First-principles data

* SiHCl2 adsorbed on Si-terminated tetragonal MoSi2(112) precovered with 16.9 Si per nm², 1.24 nm² cell: RPBE//rev-vdW-DF2 (remark: the same calculation in rev-vdW-DF2 missed its lab check on clean surfaces; the surface itself rearranges; the layer rearranges into a lower form than its reference; the layer has a lower arrangement that the search missed) E_form (ref. HCl(g), SiH4(g), H2(g)) -1.76 eV
* SiH3 on Si-precovered Mo(110) (10.7 Si/nm²), cell cross-section 1.12 nm^2: rev-vdW-DF2 (remark: this method missed its lab check on clean surfaces) ΔEf [SiH4(g)/H2(g) reference] -0.79 eV, ΔE_ads relative to the clean surface (positive = weaker adsorption) 1.33 eV
* SiHCl adsorbed on Ni/Si-terminated NiSi(010) (axes b < a < c): r2SCAN+rVV10//rev-vdW-DF2 (remark: the same calculation in rev-vdW-DF2 missed its lab check) E_form (ref. SiH4(g), HCl(g), H2(g)) -2.27 eV
* Al(N(CH3)2)F adsorbed on Al-terminated RuAl(100): optB88-vdW//rev-vdW-DF2 (remark: the same calculation in rev-vdW-DF2 missed its lab check) reaction energy of formation from solid aluminum and the gases CH4, NH3, HF and H2 -1.52 eV
* adsorbed H atom on Ru(0001): rev-vdW-DF2 (remark: this method missed its lab check) ΔE_form, H2(g) reference -0.62 eV
* CH2OH adsorbed on Rh(111) precovered with 7.0 Cl per nm², 1.01 nm² cell: RPBE//rev-vdW-DF2 (remark: the same calculation in rev-vdW-DF2 missed its lab check on clean surfaces) E_form (ref. CH4(g), H2O(g), H2(g)) 2.50 eV, ΔE_ads relative to the clean surface (positive = weaker adsorption) 0.75 eV
* SiHI2 adsorbed on Si-terminated CoSi2(111) precovered with 4.0 (Cp) per nm², cell cross-section 1.49 nm^2: rev-vdW-DF2 (remark: this method missed its lab check on clean surfaces; the layer rearranges into a higher form than its reference, and a lower one may exist) E_form (ref. HI(g), SiH4(g), H2(g)) -1.13 eV
* O2 interstitial in amorphous In-Ga oxide with a cation ratio of In:Ga = 1:5, void-adjacent site where it sits as triplet O2 in charge state 0, neither O bonded to a metal, EF at the CBM, relative to O2 gas: DFT-r2SCAN (remark: a learned potential made the glass; not checked against measurements, and a related check on crystals missed; without dispersion; one site in one model; includes a lasting rearrangement of the glass) defect formation energy, q = -2 -0.80 eV
* interstitial F in amorphous In-Ga-Zn oxide (In:Ga:Zn = 5:1:6), at a site where it rests at charge -1 as a fluoride ion, with F bonded to Ga at 1.98 Å, Zn at 2.30 Å, Fermi level at the conduction band minimum, against ½F2: DFT-HSE06 (remark: a learned potential made the glass; not checked against measurements; one site in one model) defect formation energy, q = -1 -2.97 eV
* chlorine-on-oxygen substitutional defect in amorphous indium-gallium-zinc oxide (In:Ga:Zn molar ratio of 3:1:1), O site with Ga–O = 1.83 Å and In–O = 2.07, 2.20 Å before defect formation, EF = E_CBM, chemical potentials from ½Cl2 and ½O2: HSE06 (relaxed in HSE06) (remark: a learned potential made the glass; not checked against measurements; one site in one model; includes a lasting rearrangement of the glass) defect formation energy, q = -1 3.44 eV
* BBB adsorbate on IrSi(011) with Si termination, indexed with axes b < a < c: r2SCAN+rVV10//rev-vdW-DF2 (remark: the same calculation in rev-vdW-DF2 missed its lab check) ΔEf [BH3(g)/H2(g) reference] -1.63 eV
* O vacancy near the SiO2/GaN interface, polar faces of GaN, 5.8 Å into amorphous SiO2 from interface 1 (Ga face, (0001), of GaN), site bonded to 2 Si, EF at the GaN VBM, relative to O2 molecules: DFT-HSE06 (remark: one site in one model; includes a wider rearrangement of the stack; not converged with the cell's size; not checked against measurements) formation energy (q = +1) 4.39 eV
* oxygen interstitial (O_i) in amorphous In-Ga oxide with In:Ga = 2:1, averaged across sites, EF at the CBM, relative to half the O2 energy: DFT-HSE06 (remark: a learned potential made the glass; not checked against measurements, and a related check on crystals missed) defect formation energy, q = 0 1.00 eV, defect formation energy, q = -2 -0.53 eV
* interstitial O near the interface of amorphous HfO2 on amorphous InGaZn4O7, 1.2 Å into the amorphous HfO2 from interface 1, bonded to 2 O at charge +2, bonded to 2 Hf + 1 Zn at charge -2, Fermi level at the VBM of amorphous InGaZn4O7, against O2 molecules: HISS (remark: one site in one model; not checked against measurements) formation energy (q = +1) -0.44 eV
* O interstitial in 3:1:2 (In:Ga:Zn) amorphous In-Ga-Zn oxide, at a site where it rests at charge 0 as a peroxide ion, with O bonded to Zn at 2.02 Å, and O bonded to Zn at 1.93 Å, Ga at 1.98 Å, In at 2.39 Å, Fermi level at the conduction band minimum, against ½O2: DD-PBE0 (remark: a learned potential made the glass; not checked against measurements, and a related check on crystals missed; a single hole may be bound too weakly; one site in one model) defect formation energy, q = -1 0.45 eV
* SiI surface species on a Mo5Si3(110) slab with silicon termination: r2SCAN+rVV10//rev-vdW-DF2 (remark: the same calculation in rev-vdW-DF2 missed its lab check) E_form (ref. SiH4(g), HI(g), H2(g)) -1.60 eV